Calculated properties

amorphous HfO2 surface with 6.7 F atoms per nm², reaction MoO2Cl2 → MoO2Cl* + Cl* at a full inhibitor layer of (dimethylamino)trimethylsilane (bound by SiMe3(NMe2) + F* → C2H6N* + SiC3H9F; 2.5 per nm²), less one molecule per cell,, 1.19 nm² cell, gas at 10 Pa; transition-state theory on ωB97M-V//r2SCAN+rVV10 (remark: not checked against measurements; one patch of a glass that a learned potential made; the product can fall back, so it assumes a further step that takes 1 s; the slab has a lower form; with estimated vibrations); log10 of the net rate per site in s⁻¹, ignoring competing reactions (250 °C): -2.8; log10 of the net rate per site in s⁻¹, ignoring competing reactions (400 °C): -5.1; log10 of the net rate per site in s⁻¹, ignoring competing reactions (550 °C): -6.6
amorphous SiO2 with 4.1 OH/nm², reaction O-H* + Mo(MeCp)(CO)2(NO) → O-Mo(CO)2(NO)* + MeCpH (Mo(MeCp)(CO)2(NO) = dicarbonyl(methylcyclopentadienyl)(nitrosyl)molybdenum) at a full inhibitor layer of (dimethylamino)trimethylsilane (bound by SiMe3(NMe2) + H* → SiC3H9* + C2H7N; 2.8 per nm²), 1.45 nm² cell, gas at 10 Pa; transition-state theory on optB88-vdW//r2SCAN+rVV10 (remark: not checked against measurements; a higher saddle may lie on the way; a structure isn't fully relaxed; from a constrained structure, not a true saddle; one patch of a glass that a learned potential made; the slab has a lower form; with estimated vibrations); log10 of the net rate per site in s⁻¹, ignoring competing reactions (150 °C): -35.4; log10 of the net rate per site in s⁻¹, ignoring competing reactions (250 °C): -28.9; log10 of the net rate per site in s⁻¹, ignoring competing reactions (350 °C): -24.4
amorphous Ta2O5 with 4.7 OH per nm², reaction MoCl5 → MoCl4* + Cl* at a full inhibitor layer of butylphosphonic acid (bound by BuPO3H2 + OH* → PC4H10O3* + H2O; 4.7 per nm²), 1.27 nm² cell, gas at 10 Pa; transition-state theory on HSE06-D3(BJ)//r2SCAN+rVV10 (remark: not checked against measurements; from a constrained structure, not a true saddle; one patch of a glass that a learned potential made; the final products' energy is unknown; the slab has a lower form; with estimated vibrations); log10 of the net rate per site in s⁻¹, ignoring competing reactions (550 °C): -29.0
clean (111) facet of Cu, reaction Rh(acac)3 → Rh(acac)2* + acac* (Rh(acac)3 = tris(acetylacetonato)rhodium), 1.48 nm² cell, gas at 10 Pa; transition-state theory on r2SCAN+rVV10 (remark: this method missed its lab check on sticking probabilities; a lower, reacted state exists; with estimated vibrations); log10 of the net rate per site in s⁻¹, ignoring competing reactions (150 °C): 1.0; log10 of the net rate per site in s⁻¹, ignoring competing reactions (250 °C): 0.2; log10 of the net rate per site in s⁻¹, ignoring competing reactions (350 °C): -0.3; log10 of the net rate per site in s⁻¹, ignoring competing reactions (450 °C): -0.6
clean (0001) facet of Ru, reaction [C4H9S]* + TaCl5 → Cl* + [C4H9S]TaCl4 at a full inhibitor layer of butanethiol (bound by BuSH → C4H9S* + ½ H2; 5.7 per nm²), 1.57 nm² cell, gas at 10 Pa; transition-state theory on optB88-vdW//r2SCAN+rVV10 (remark: not checked against measurements; from a constrained structure, not a true saddle; the top may be a constrained point on the way into the layer; with estimated vibrations); log10 of the net rate per site in s⁻¹, ignoring competing reactions (250 °C): -16.6; log10 of the net rate per site in s⁻¹, ignoring competing reactions (400 °C): -13.2; log10 of the net rate per site in s⁻¹, ignoring competing reactions (550 °C): -10.9
bare TiN(100), reaction Mo(CO)6 → Mo(CO)5* + CO* at a full inhibitor layer of thiophene (bound by thiophene → C4H3S* + ½ H2; 3.9 per nm²), less one molecule per cell,, 1.78 nm² cell, gas at 10 Pa; transition-state theory on rev-vdW-DF2//r2SCAN+rVV10 (remark: not checked against measurements; other bonds change too; the inhibitors move aside, over an unknown barrier; the product can fall back, so it assumes a further step that takes 1 s; with estimated vibrations); log10 of the net rate per site in s⁻¹, ignoring competing reactions (150 °C): -8.5; log10 of the net rate per site in s⁻¹, ignoring competing reactions (250 °C): -9.9; log10 of the net rate per site in s⁻¹, ignoring competing reactions (350 °C): -10.8
w-CoO(0001) with a bridging OH density of 5.7 × 10¹⁴ cm⁻² (Co native oxide model), reaction O-H* + Hf(NMe2)4 → O-Hf(NMe2)3* + HNMe2 (Hf(NMe2)4 = tetrakis(dimethylamido)hafnium) at a full inhibitor layer of ethanol (bound by EtOH + OH* → C2H5O* + H2O; 5.7 per nm²), less one molecule per cell,, 1.40 nm² cell, gas at 10 Pa; transition-state theory on rev-vdW-DF2//r2SCAN+rVV10 (remark: not checked against measurements; this method nearly closes the oxide's gap; with estimated vibrations); log10 of the net rate per site in s⁻¹, ignoring competing reactions (150 °C): -20.2; log10 of the net rate per site in s⁻¹, ignoring competing reactions (250 °C): -17.4; log10 of the net rate per site in s⁻¹, ignoring competing reactions (350 °C): -15.4
clean (110) facet of W, reaction Hf(MeCp)2Me(OMe) → C14H19HfO* + H* (by C-H scission; Hf(MeCp)2Me(OMe) = methoxo(methyl)bis(methylcyclopentadienyl)hafnium) at a full inhibitor layer of butanethiol (bound by BuSH → C4H9S* + ½ H2; 6.1 per nm²), less one molecule per cell,, 1.48 nm² cell, gas at 10 Pa; transition-state theory on rev-vdW-DF2//r2SCAN+rVV10 (remark: not checked against measurements; an unconfirmed saddle; assumes that the H is carried off; the reference layer relaxed to a lower form; with estimated vibrations); log10 of the net rate per site in s⁻¹, ignoring competing reactions (150 °C): -22.4; log10 of the net rate per site in s⁻¹, ignoring competing reactions (250 °C): -18.9; log10 of the net rate per site in s⁻¹, ignoring competing reactions (350 °C): -16.6
OH/H-terminated Si0.5Ge0.5(100) (Si-OH and Ge-H on every dimer, alternating from side to side along the row), reaction O-H* + Ru(tmm)(CO)3 → O-Ru(CO)3(tmm·H)* (Ru(tmm)(CO)3 = tricarbonyl(trimethylenemethane)ruthenium), 1.22 nm² cell, gas at 10 Pa; transition-state theory on ωB97M-V//r2SCAN+rVV10 (remark: r2SCAN+rVV10 missed its lab check on sticking probabilities; a lower path may exist; one random arrangement of the alloy; the product can fall back, so it assumes a further step that takes 1 s; the saddle covers only part of the step; the saddle may be that of another motion); log10 of the net rate per site in s⁻¹, ignoring competing reactions (150 °C): -9.1; log10 of the net rate per site in s⁻¹, ignoring competing reactions (250 °C): -8.1; log10 of the net rate per site in s⁻¹, ignoring competing reactions (350 °C): -9.0; log10 of the net rate per site in s⁻¹, ignoring competing reactions (450 °C): -9.7